Relaxed structures from a DFT study of CH3 adsorbed on Si-terminated tetragonal MoSi2(112) precovered with 12.1 O per nm²

They can include metastable forms and reference structures, such as a clean host or a free molecule. Learned potentials proposed many of the starting structures, and made any amorphous part.

A slab (CH3Mo24O15Si60), relaxed in rev-vdW-DF2 with the first 48 atoms held:
103
Lattice="12.8556 0 0 -3.222 9.6417 0 0 0 25" pbc="T T F"
Si 3.178 3.18 6
Si 9.606 3.18 6
Si -0.039 6.394 6
Si 6.389 6.394 6
Si 3.172 9.608 6
Si 9.6 9.608 6
Si 5.609 2.397 6.673
Si 12.036 2.397 6.673
Si 2.392 5.611 6.673
Si 8.82 5.611 6.673
Si -0.825 8.825 6.673
Si 5.603 8.825 6.673
Mo 1.581 1.583 7.321
Mo 8.009 1.583 7.321
Mo 4.793 4.797 7.321
Mo 11.22 4.797 7.321
Mo 1.576 8.011 7.321
Mo 8.004 8.011 7.321
Si 3.982 0.769 7.968
Si 10.41 0.769 7.968
Si 0.765 3.983 7.968
Si 7.193 3.983 7.968
Si 3.977 7.197 7.968
Si 10.404 7.197 7.968
Si 3.196 3.199 8.641
Si 9.624 3.199 8.641
Si -0.02 6.413 8.641
Si 6.407 6.413 8.641
Si 3.191 9.627 8.641
Si 9.619 9.627 8.641
Mo 5.597 2.385 9.289
Mo 12.024 2.385 9.289
Mo 2.38 5.599 9.289
Mo 8.808 5.599 9.289
Mo -0.836 8.813 9.289
Mo 5.591 8.813 9.289
Si 1.57 1.571 9.937
Si 7.997 1.571 9.937
Si 4.781 4.785 9.937
Si 11.209 4.785 9.937
Si 1.564 7.999 9.937
Si 7.992 7.999 9.937
Si 4 0.787 10.609
Si 10.428 0.787 10.609
Si 0.784 4.001 10.609
Si 7.212 4.001 10.609
Si 3.995 7.215 10.609
Si 10.423 7.215 10.609
Mo 3.184 3.202 11.188
Mo 9.619 3.178 11.208
Mo -0.025 6.423 11.202
Mo 6.39 6.405 11.186
Mo 9.613 9.616 11.225
Mo 3.198 9.62 11.27
Si 5.526 2.503 11.938
Si 5.6 8.774 11.929
Si 12.02 2.373 12.014
Si 2.419 5.557 11.999
Si 8.737 5.581 12.032
Si -0.83 8.802 12.117
Si 8.166 1.599 12.492
Si 1.682 1.672 12.523
Si -1.541 4.853 12.492
Si 8.089 8.031 12.523
Si 1.621 8.085 12.545
Si 4.892 4.913 12.561
Mo 0.812 3.98 13.122
Mo 10.392 7.165 13.126
Mo 10.434 0.711 13.197
Mo 4.042 0.824 13.176
Mo 7.236 3.948 13.158
Mo 3.931 7.263 13.221
Si 6.333 0.763 14.034
Si 5.731 8.766 14.426
Si -2.835 9.075 14.523
Si 10.054 2.703 14.556
Si 2.191 5.816 14.574
O 12.242 0.779 14.671
O 9.05 4.026 14.701
O 0.476 5.526 14.698
O 4.054 9.135 14.743
O 6.521 2.257 14.944
Si -0.083 2.445 14.949
Si 6.55 5.636 14.947
O 5.62 7.102 14.858
Si -0.181 9.106 14.942
O 3.862 2.619 14.976
Si 9.438 5.745 15.005
Si -0.905 6.495 15.005
Si 2.322 3.351 15.088
O 11.319 2.986 15.586
O -1.654 9.579 15.566
O 7.968 6.119 15.719
Si 5.292 3.002 15.837
O 2.724 4.811 15.813
O 0.045 7.687 15.754
O 5.672 4.598 15.936
O 1.188 2.549 16.04
O 10.795 5.784 16.019
H 4.96 1.202 17.486
C 5.147 2.286 17.528
H 6.068 2.46 18.102
H 4.311 2.757 18.067

A slab (CH3Mo24O15Si60), relaxed in rev-vdW-DF2 with the first 48 atoms held:
103
Lattice="12.8556 0 0 -3.222 9.6417 0 0 0 25" pbc="T T F"
Si 3.178 3.18 6
Si 9.606 3.18 6
Si -0.039 6.394 6
Si 6.389 6.394 6
Si 3.172 9.608 6
Si 9.6 9.608 6
Si 5.609 2.397 6.673
Si 12.036 2.397 6.673
Si 2.392 5.611 6.673
Si 8.82 5.611 6.673
Si -0.825 8.825 6.673
Si 5.603 8.825 6.673
Mo 1.581 1.583 7.321
Mo 8.009 1.583 7.321
Mo 4.793 4.797 7.321
Mo 11.22 4.797 7.321
Mo 1.576 8.011 7.321
Mo 8.004 8.011 7.321
Si 3.982 0.769 7.968
Si 10.41 0.769 7.968
Si 0.765 3.983 7.968
Si 7.193 3.983 7.968
Si 3.977 7.197 7.968
Si 10.404 7.197 7.968
Si 3.196 3.199 8.641
Si 9.624 3.199 8.641
Si -0.02 6.413 8.641
Si 6.407 6.413 8.641
Si 3.191 9.627 8.641
Si 9.619 9.627 8.641
Mo 5.597 2.385 9.289
Mo 12.024 2.385 9.289
Mo 2.38 5.599 9.289
Mo 8.808 5.599 9.289
Mo -0.836 8.813 9.289
Mo 5.591 8.813 9.289
Si 1.57 1.571 9.937
Si 7.997 1.571 9.937
Si 4.781 4.785 9.937
Si 11.209 4.785 9.937
Si 1.564 7.999 9.937
Si 7.992 7.999 9.937
Si 4 0.787 10.609
Si 10.428 0.787 10.609
Si 0.784 4.001 10.609
Si 7.212 4.001 10.609
Si 3.995 7.215 10.609
Si 10.423 7.215 10.609
Mo 3.201 3.2 11.187
Mo 9.616 3.188 11.207
Mo -0.019 6.421 11.191
Mo 6.393 6.413 11.189
Mo 3.195 9.619 11.237
Mo 9.606 9.625 11.21
Si 5.578 8.805 11.948
Si 5.58 2.411 12.044
Si 12.019 2.38 12.026
Si 2.424 5.569 11.981
Si 8.785 5.617 11.982
Si -0.81 8.808 12.185
Si 8.1 1.642 12.537
Si 1.697 1.676 12.52
Si -1.535 4.869 12.494
Si 4.871 4.907 12.528
Si 8.106 8.046 12.539
Si 1.624 8.107 12.552
Mo 0.827 3.989 13.1
Mo 7.207 4.027 13.107
Mo 10.407 7.172 13.106
Mo 10.426 0.72 13.21
Mo 4.048 0.812 13.225
Mo 3.942 7.249 13.212
Si 5.747 8.718 14.442
Si 6.111 0.519 14.469
O 12.351 0.763 14.629
Si 10.107 2.697 14.615
Si 2.201 5.839 14.554
Si -2.687 9.061 14.562
O 9.12 4.029 14.729
O 0.505 5.54 14.657
O 3.968 2.666 14.843
O 4.039 8.97 14.794
Si 0.004 2.423 14.934
O 5.666 7.064 14.883
Si 5.627 3.209 14.961
Si 2.426 3.378 15.029
Si 6.615 5.625 15.02
Si 9.504 5.745 15.014
Si -0.847 6.571 14.987
O 6.354 1.779 15.531
O 11.412 2.957 15.599
Si 0.05 9.335 15.587
O 8.041 6.12 15.744
O -1.626 9.543 15.692
O 2.792 4.839 15.76
O 0.121 7.672 15.763
O 1.317 2.54 15.979
O 5.776 4.52 15.997
O 10.869 5.812 15.997
C 3.94 0.353 17.204
H 3.898 1.446 17.283
H 4.98 0.034 17.368
H 0.093 9.558 17.999

A slab (CH3Mo24O15Si60), relaxed in rev-vdW-DF2 with the first 48 atoms held:
103
Lattice="12.8556 0 0 -3.222 9.6417 0 0 0 25" pbc="T T F"
Si 3.178 3.18 6
Si 9.606 3.18 6
Si -0.039 6.394 6
Si 6.389 6.394 6
Si 3.172 9.608 6
Si 9.6 9.608 6
Si 5.609 2.397 6.673
Si 12.036 2.397 6.673
Si 2.392 5.611 6.673
Si 8.82 5.611 6.673
Si -0.825 8.825 6.673
Si 5.603 8.825 6.673
Mo 1.581 1.583 7.321
Mo 8.009 1.583 7.321
Mo 4.793 4.797 7.321
Mo 11.22 4.797 7.321
Mo 1.576 8.011 7.321
Mo 8.004 8.011 7.321
Si 3.982 0.769 7.968
Si 10.41 0.769 7.968
Si 0.765 3.983 7.968
Si 7.193 3.983 7.968
Si 3.977 7.197 7.968
Si 10.404 7.197 7.968
Si 3.196 3.199 8.641
Si 9.624 3.199 8.641
Si -0.02 6.413 8.641
Si 6.407 6.413 8.641
Si 3.191 9.627 8.641
Si 9.619 9.627 8.641
Mo 5.597 2.385 9.289
Mo 12.024 2.385 9.289
Mo 2.38 5.599 9.289
Mo 8.808 5.599 9.289
Mo -0.836 8.813 9.289
Mo 5.591 8.813 9.289
Si 1.57 1.571 9.937
Si 7.997 1.571 9.937
Si 4.781 4.785 9.937
Si 11.209 4.785 9.937
Si 1.564 7.999 9.937
Si 7.992 7.999 9.937
Si 4 0.787 10.609
Si 10.428 0.787 10.609
Si 0.784 4.001 10.609
Si 7.212 4.001 10.609
Si 3.995 7.215 10.609
Si 10.423 7.215 10.609
Mo 3.183 3.2 11.188
Mo 9.622 3.175 11.211
Mo -0.031 6.426 11.201
Mo 6.396 6.401 11.186
Mo 9.605 9.61 11.211
Mo 3.199 9.616 11.264
Si 5.511 2.509 11.945
Si 5.606 8.759 11.922
Si 12.052 2.331 12.042
Si 8.724 5.577 12.036
Si 2.422 5.549 12.054
Si -0.87 8.838 12.131
Si 8.199 1.586 12.486
Si -1.555 4.829 12.462
Si 8.097 8.022 12.538
Si 1.611 8.083 12.508
Si 1.691 1.687 12.555
Si 4.89 4.928 12.575
Mo 0.783 3.994 13.146
Mo 10.391 7.154 13.118
Mo 10.45 0.668 13.183
Mo 4.062 0.843 13.188
Mo 7.237 3.93 13.174
Mo 3.914 7.288 13.221
Si 6.393 0.857 14
Si 5.733 8.777 14.424
Si 10.177 2.635 14.582
Si -1.045 6.007 14.648
O 9.113 3.938 14.698
O 0.564 5.65 14.702
Si -2.287 8.959 14.717
O 4.068 9.19 14.735
O 0.001 0.686 14.905
O 6.533 2.336 14.943
O 5.634 7.124 14.881
Si 0.137 2.391 15.045
O 3.891 2.857 15.026
Si 6.545 5.646 14.971
Si 9.381 5.665 14.98
Si 2.114 6.449 14.991
Si 2.383 3.649 15.127
Si 0.527 8.994 15.098
O 11.451 2.787 15.628
O 7.979 6.077 15.758
O 1.376 7.762 15.819
O -0.993 9.046 15.794
Si 5.324 3.072 15.879
O 2.695 5.138 15.867
O 10.821 5.549 15.911
O 5.708 4.66 16.028
O 1.376 2.722 16.124
H 5.036 1.186 17.44
C 5.215 2.268 17.533
H 6.148 2.413 18.097
H 4.386 2.699 18.113

A slab (CH3Mo24O15Si60), relaxed in rev-vdW-DF2 with the first 48 atoms held:
103
Lattice="12.8556 0 0 -3.222 9.6417 0 0 0 25" pbc="T T F"
Si 3.178 3.18 6
Si 9.606 3.18 6
Si -0.039 6.394 6
Si 6.389 6.394 6
Si 3.172 9.608 6
Si 9.6 9.608 6
Si 5.609 2.397 6.673
Si 12.036 2.397 6.673
Si 2.392 5.611 6.673
Si 8.82 5.611 6.673
Si -0.825 8.825 6.673
Si 5.603 8.825 6.673
Mo 1.581 1.583 7.321
Mo 8.009 1.583 7.321
Mo 4.793 4.797 7.321
Mo 11.22 4.797 7.321
Mo 1.576 8.011 7.321
Mo 8.004 8.011 7.321
Si 3.982 0.769 7.968
Si 10.41 0.769 7.968
Si 0.765 3.983 7.968
Si 7.193 3.983 7.968
Si 3.977 7.197 7.968
Si 10.404 7.197 7.968
Si 3.196 3.199 8.641
Si 9.624 3.199 8.641
Si -0.02 6.413 8.641
Si 6.407 6.413 8.641
Si 3.191 9.627 8.641
Si 9.619 9.627 8.641
Mo 5.597 2.385 9.289
Mo 12.024 2.385 9.289
Mo 2.38 5.599 9.289
Mo 8.808 5.599 9.289
Mo -0.836 8.813 9.289
Mo 5.591 8.813 9.289
Si 1.57 1.571 9.937
Si 7.997 1.571 9.937
Si 4.781 4.785 9.937
Si 11.209 4.785 9.937
Si 1.564 7.999 9.937
Si 7.992 7.999 9.937
Si 4 0.787 10.609
Si 10.428 0.787 10.609
Si 0.784 4.001 10.609
Si 7.212 4.001 10.609
Si 3.995 7.215 10.609
Si 10.423 7.215 10.609
Mo 3.201 3.193 11.189
Mo 9.612 3.195 11.217
Mo -0.024 6.425 11.193
Mo 6.395 6.413 11.183
Mo 3.183 9.624 11.233
Mo 9.622 9.624 11.222
Si 5.593 2.434 11.996
Si 12.015 2.376 12.039
Si 2.428 5.572 12.006
Si 8.776 5.629 11.98
Si 5.584 8.803 11.997
Si -0.814 8.803 12.117
Si 8.095 1.628 12.54
Si 1.686 1.68 12.524
Si -1.535 4.87 12.494
Si 4.872 4.911 12.531
Si 1.639 8.086 12.532
Si 8.073 8.062 12.549
Mo 0.822 3.989 13.106
Mo 7.2 4.024 13.108
Mo 10.401 7.186 13.125
Mo 10.397 0.727 13.178
Mo 4.055 0.808 13.201
Mo 3.957 7.245 13.19
Si 6.158 0.56 14.425
Si -2.863 9.075 14.538
Si 10.041 2.7 14.57
Si 2.211 5.837 14.581
O 12.225 0.783 14.682
O 9.054 4.038 14.712
O 0.498 5.529 14.698
O 4.045 8.992 14.733
O 5.665 7.077 14.762
Si -0.061 2.447 14.932
O 3.942 2.65 14.855
Si 5.818 8.825 14.905
Si -0.222 9.111 14.95
Si 5.589 3.22 14.965
Si 2.392 3.357 15.045
Si 6.577 5.648 14.981
Si 9.461 5.742 15.008
Si -0.883 6.498 15.001
O 6.339 1.798 15.532
O 11.34 2.999 15.56
O -1.688 9.559 15.597
O 8.002 6.144 15.725
O 0.059 7.697 15.748
O 2.771 4.811 15.781
O 1.25 2.54 15.983
O 5.743 4.548 15.975
O 10.821 5.785 16.013
C 6.151 9.095 16.724
H 7.217 8.934 16.948
H 9.118 0.488 17.002
H 5.554 8.4 17.334
